Simulation summary

otherwise H-terminated Si(110), band of the antisymmetric Si-H stretch of SiH3 bonded to Si (one mode per cell) at the reacting site before the step SiH3* → SiH* + H2(g) (at two bonded surface atoms (Si-SiH3 and Si-H)), lateral cell size 1.3 nm² by r2SCAN+rVV10 => harmonic frequency ω 2199 1/cm, anharmonic vibrational frequency in the Morse approximation 2122 1/cm, harmonic wavenumber after deuteration (H → D) 1589 1/cm